L10 VPt by DFT (r2SCAN) (remark: metallic, and in good metals electrons carry most of the heat) => electronic part of the thermal conductivity at 300 K derived from the electrical resistivity via the W–F law 56 W m⁻¹ K⁻¹, Pugh ratio (K/G) 1.63, longitudinal sound velocity 5.31 km/s, shear wave velocity 3.08 km/s, mean sound velocity vm 3.42 km/s, Debye characteristic temperature 421 K, κ_min 1.1 W m⁻¹ K⁻¹
Ce8CN3Cl4 (R-3m) by DFT (r2SCAN) => mean Bader charge on cerium atoms 1.38 e, mean Bader charge on carbon atoms -2.04 e, mean Bader charge on nitrogen atoms -1.83 e, mean Bader charge on chlorine atoms -0.88 e